DFT results

r2SCAN+rVV10 run on YCuS2 (100) [Pnma]/AgAlTe2 (103) [I-42d] interface finished: separation work = 0.76 J m-2, minimum interfacial distance = 2.24 Å, dipole-induced potential shift at the interface = -0.67 eV
r2SCAN+rVV10 run on BaS (100) [Fm-3m]/K3OI (100) [Pm-3m] interface finished: separation work = 0.68 J m-2, minimum interfacial distance = 2.58 Å, dipole-induced potential shift at the interface = 1.78 eV
r2SCAN+rVV10 with HSE06 band edges run on Ca3WO6 (10-1) [P21/c]/CdS (110) [F-43m] heterojunction finished: barrier height for holes going from Ca3WO6 to CdS = -1.36 eV, barrier height for electrons going from CdS to Ca3WO6 = 1.15 eV
r²SCAN run on WNi4 on GaN(10-10) finished: interface energy = 2.49 J m-2
r2SCAN with HSE06 band edges run on crystalline ScY electrode on Al2O3 (remark: a learned potential made the glass; doubtful) finished: p-type SBH = 4.965 eV
r2SCAN+rVV10 with dielectric-dependent hybrid r2SCAN band edges run on BeTe (110) [F-43m]/CuInS2 (110) [I-42d] heterojunction finished: barrier height for holes going from BeTe to CuInS2 = 0.29 eV
r2SCAN+rVV10 with HSE06 band edges run on BaTe2 (101) [I4/mcm]/AlInAs2 (100) [P-4m2] [zincblende (110)] heterojunction finished: barrier height for holes going from BaTe2 to AlInAs2 = 0.26 eV, barrier height for electrons going from AlInAs2 to BaTe2 = -0.06 eV
r2SCAN+rVV10 with HSE06 band edges run on Si3Ge (112) [P-4m2] [diamond structure (110)]/GaP (110) [F-43m] heterojunction (remark: not checked against measurements) finished: barrier height for holes going from Si3Ge to GaP = 0.67 eV, barrier height for electrons going from GaP to Si3Ge = -0.72 eV